Computed values

crystal & space group & system & functional & remark & result \\
\hline
sapphire (Al2O3) & - & Ta_Al, N↑ − N↓ equivalent to 2 μB at q = 0 and 3 μB at q = -1 & r²SCAN & such values missed their lab check & relaxation energy in charge state 0, from the equilibrium geometry of charge state -1 1.09 eV; Huang–Rhys factor S for relaxation in charge state 0 from the geometry of charge state -1 13; accepting-mode phonon energy ħΩ for charge state 0, along the 0/-1 configuration coordinate 75 meV; relaxation energy in charge state -1, from the equilibrium geometry of charge state 0 1.05 eV; Huang–Rhys factor S for relaxation in charge state -1 from the geometry of charge state 0 13; accepting-mode phonon energy ħΩ for charge state -1, along the 0/-1 configuration coordinate 73 meV \\
Ga1 N1 & - & H_i-Mn_Ga associate, N↑ − N↓ equivalent to 4 μB at q = +1 and 5 μB at q = 0 & HSE & such values missed their lab check & relaxation energy in charge state +1, from the equilibrium geometry of charge state 0 0.69 eV; Huang–Rhys factor S for relaxation in charge state +1 from the geometry of charge state 0 15; accepting-mode phonon energy ħΩ for charge state +1, along the +1/0 configuration coordinate 41 meV; relaxation energy in charge state 0, from the equilibrium geometry of charge state +1 0.76 eV; Huang–Rhys factor S for relaxation in charge state 0 from the geometry of charge state +1 17; accepting-mode phonon energy ħΩ for charge state 0, along the +1/0 configuration coordinate 41 meV \\
monoclinic Ga2O3 & - & H_i-V_Ga associate, 4-coordinate Ga site, mean Ga–O bond length 1.84 Å, spin-only moments 1 μB (charge -1) and 0 μB (charge -2), charge -1 in a higher-lying local minimum & HISS & such values missed their lab check & relaxation energy in charge state -1, from the equilibrium geometry of charge state -2 1.43 eV; Huang–Rhys factor S for relaxation in charge state -1 from the geometry of charge state -2 35; accepting-mode phonon energy ħΩ for charge state -1, along the -1/-2 configuration coordinate 36 meV; relaxation energy in charge state -2, from the equilibrium geometry of charge state -1 1.53 eV; Huang–Rhys factor S for relaxation in charge state -2 from the geometry of charge state -1 34; accepting-mode phonon energy ħΩ for charge state -2, along the -1/-2 configuration coordinate 40 meV \\
4H-SiC & - & V_Si-C_Si associate, first defect on the hexagonal (h) and second on the cubic (k) Si site, net magnetic moment 3 μB when the charge is -1 and 2 μB when it is -2 & HISS & the spin is unsure; such values missed their lab check & relaxation energy in charge state -1, from the equilibrium geometry of charge state -2 0.38 eV; Huang–Rhys factor S for relaxation in charge state -1 from the geometry of charge state -2 5.3; accepting-mode phonon energy ħΩ for charge state -1, along the -1/-2 configuration coordinate 64 meV; relaxation energy in charge state -2, from the equilibrium geometry of charge state -1 0.40 eV; Huang–Rhys factor S for relaxation in charge state -2 from the geometry of charge state -1 5.2; accepting-mode phonon energy ħΩ for charge state -2, along the -1/-2 configuration coordinate 71 meV \\
alpha-quartz SiO2 & P3221 & vacancy of O next to interstitial H, net spin 0 μB at charge +1 and 1 μB at charge 0 & HSE & one charge is never the lowest (negative U); such values missed their lab check & relaxation energy in charge state +1, from the equilibrium geometry of charge state 0 2.92 eV \\
Si & - & N_i-C_Si associate, N↑ − N↓ equivalent to 0 μB at q = +1 and 1 μB at q = 0 & HISS & such values missed their lab check & relaxation energy in charge state +1, from the equilibrium geometry of charge state 0 0.29 eV; Huang–Rhys factor S for relaxation in charge state +1 from the geometry of charge state 0 10; accepting-mode phonon energy ħΩ for charge state +1, along the +1/0 configuration coordinate 29 meV; relaxation energy in charge state 0, from the equilibrium geometry of charge state +1 0.19 eV; Huang–Rhys factor S for relaxation in charge state 0 from the geometry of charge state +1 5.9; accepting-mode phonon energy ħΩ for charge state 0, along the +1/0 configuration coordinate 32 meV \\
rutile TiO2 & P42/mnm & interstitial H, net spin 0 μB at charge +1 and 1 μB at charge 0 & DD-r2SCAN & depends on the cell's size; such values missed their lab check & relaxation energy in charge state +1, from the equilibrium geometry of charge state 0 0.89 eV; Huang–Rhys factor S for relaxation in charge state +1 from the geometry of charge state 0 22; accepting-mode phonon energy ħΩ for charge state +1, along the +1/0 configuration coordinate 33 meV; accepting-mode phonon energy ħΩ for charge state 0, along the +1/0 configuration coordinate 29 meV \\
Al1 N1 & - & V_Al-Ca_Al associate, spin state with total moment 1 μB for defect charge -1 and 2 μB for defect charge -2, metastable form of the defect at charge -2 & DD-r2SCAN & the pair isn't bound at some charges; such values missed their lab check & relaxation energy in charge state -1, from the equilibrium geometry of charge state -2 1.31 eV; Huang–Rhys factor S for relaxation in charge state -1 from the geometry of charge state -2 27; accepting-mode phonon energy ħΩ for charge state -1, along the -1/-2 configuration coordinate 44 meV; relaxation energy in charge state -2, from the equilibrium geometry of charge state -1 1.30 eV; Huang–Rhys factor S for relaxation in charge state -2 from the geometry of charge state -1 25; accepting-mode phonon energy ħΩ for charge state -2, along the -1/-2 configuration coordinate 46 meV \\
monoclinic HfO2 & P21/c, monoclinic & F_O-Ba_Hf associate, O site with Hf coordination number 3 and average bond distance 2.08 Å, supercell moment 1 μB for charge -2, 0 μB for charge -3 & HSE & it has rearranged away from the named sites; one charge is never the lowest (negative U); such values missed their lab check & relaxation energy in charge state -2, from the equilibrium geometry of charge state -3 0.88 eV; Huang–Rhys factor S for relaxation in charge state -2 from the geometry of charge state -3 24; accepting-mode phonon energy ħΩ for charge state -2, along the -2/-3 configuration coordinate 29 meV; relaxation energy in charge state -3, from the equilibrium geometry of charge state -2 0.78 eV; Huang–Rhys factor S for relaxation in charge state -3 from the geometry of charge state -2 20; accepting-mode phonon energy ħΩ for charge state -3, along the -2/-3 configuration coordinate 29 meV \\